| Crystal | Space group | System | Theory | Remark | Result |
|---|---|---|---|---|---|
| (101)-oriented alpha-cristobalite SiO2 with 4.9 Q3 Si-OH surface sites per nm² | - | band of the O-H stretch of hydrogen-bonded OH bonded to Si (the 3rd highest in wavenumber of 3 such; one mode per cell) at the reacting site after the step O-SiMe3* + Sn(NMe2)4 → O-Sn(NMe2)3* + SiMe3(NMe2) (earlier: SiMe3(NMe2) binds at O-H and loses NMe2 as HNMe2), 1.6 nm² cell | r²SCAN+rVV10 | such values missed their lab check in r2SCAN+rVV10; the product may have lower forms | ν̃_harm 2909 cm^-1; harmonic wavenumber after deuteration (H → D) 2116 cm^-1 |
| pristine Ir(111) slab | - | band of the rock of CH3 bonded to Pt (6 modes per cell) at the reacting site after the step Pt(MeCp)Me3 → C9H15Pt* + H* (Pt(MeCp)Me3 dissociates at a C-H bond of the ring's methyl), 1.0 nm² cell | DFT (PBEsol) | such values missed their lab check in r2SCAN+rVV10; the product may have lower forms | intensity-weighted band center in the harmonic approximation 836 cm^-1 |
| hydroxylated (-111) surface of monoclinic HfO2 with 2.3 terminal OH/nm² and 2.3 bridging OH/nm² | - | band of the rock of CH2 bonded to C and Si (mixed with the rock of CH3 bonded to C; rock of CH2 bonded to two C; the higher in wavenumber of 2 such; one mode per cell) at the reacting site after the step O-H* + Si(nPr)Cl3 → O-Si(nPr)Cl2* + HCl, 1.3 nm² cell | DFT (PBEsol) | such values missed their lab check in r2SCAN+rVV10; the product may have lower forms | ν̃_harm 780 cm^-1 |
| 2×1 Si(001) surface (clean except at the reaction site) | - | band of the bend of SiH bonded to two Si and Sn (the lower in wavenumber of 2 such; one mode per cell) at the reacting site before the step H* + H* → H2(g) (at the two atoms of one dimer (Si-H and Sn-H)), 2.4 nm² cell | rev-vdW-DF2 | - | ν̃_harm 542 cm^-1 |
| bare α-Al2O3(0001) | - | band of the Al-O stretch of O bonded to three Al and Hf (mixed with the Hf-O stretch of O bonded to Al and Hf; symmetric Hf-O stretch of O bonded to three Al and Hf; one mode per cell) at the reacting site after the step HfCl3* → HfCl2* + Cl* (earlier: HfCl4 dissociates at its bond to Cl), 1.4 nm² cell | rev-vdW-DF2 | such values missed their lab check in r2SCAN+rVV10; other bonds also changed, which the equation doesn't show; the product may have lower forms | ν̃_harm 734 cm^-1 |
| α-SnO | P4/nmm | interstitial H next to interstitial H, charge +2, C1 symmetry, local vibrational mode: the 2nd highest of 6, mainly a stretch of O-H | r2SCAN meta-GGA | the structure may be metastable in r2SCAN | ν_harm 3246 cm^-1; harmonic frequency with both H atoms of the defect replaced by D 2364 cm^-1; harmonic frequency ω with an O atom 0.99 Å away from the defect's H labeled as ¹⁸O instead of ¹⁶O 3235 cm^-1 |
| tungstenite (WS2) | P63/mmc, no. 194 | complex formed by a S monovacancy and the H interstitial, 2H polytype, at the measured lattice, charge -1, C3v symmetry, local vibrational mode: the 2nd highest of 2, 2-fold degenerate | RPBE | the ground state's spin is unsure | ν_harm 534 cm^-1 |
| BN | F-43m | Mg on B's site next to interstitial H, charge 0, nearly C3v symmetry, local vibrational mode: the only one, mainly a stretch of N-H | PBEsol at r²SCAN's lattice | - | ν_harm 3364 cm^-1 |